Computed values

[HSE06 hybrid DFT] diamond cubic silicon, Ge-vacancy complex (GeSi–VSi), charge +1, spin 1/2, about Cs symmetry, nucleus: Si with 3 Si at 2.34 Å, with the most spin (remark: sensitive to the k-mesh; rough, as it's sensitive to the k-mesh; the isotropic part lacks core polarization): isotropic ²⁹Si hyperfine coupling a = -341 MHz, axial ²⁹Si hyperfine coupling b (A∥ = a + 2b) = -56.0 MHz